Calculated properties

When a neutral P monovacancy (V(P)) (site 2 of 3) in B2NP (Cm) (36-atom supercell, referenced to the pure elements) is calculated with PET-OMat-S (machine-learned potential), the energy of formation is 2.53 eV.
When the (100) B19 WIr surface (d_slab = 6.7 Å) is calculated with DFT-LDA, the WF is 4.96 eV.